First-principles data

DFT (r2SCAN) predicts that monoclinic ordered HgGa0.5Al0.5 [C2/m] has an average DOS within approximately ±0.2 eV of the Fermi level of 0.370 states/eV per atom. DFT (r2SCAN) gives trigonal AlSiP [P3m1] a unit-cell edge length a of 3.860 Å, a lattice parameter c of 9.520 Å, a ρ_calc of 2.326 g/cm³, a mean NN distance of 2.335 Å, a shortest Al–X distance (X in the first shell) of 2.349 Å and a maximum first-shell bond length around aluminum of 2.474 Å.